Simulation summary

zircon-type ScVO4 (I41/amd), H_i
functional: DD-RSH-CAM
remark: further charges may be stable
Ec − ε(+1/0): 2.31 eV